single gas-phase pair of neutral Mn and Y atoms, lowest electronic state found, head-on collision, vs. center-of-mass energy by scalar-relativistic PBE0 (remark: not checked against measurements) → distance of closest approach at 1000 eV 0.582 Å, distance of closest approach at 3000 eV 0.4025 Å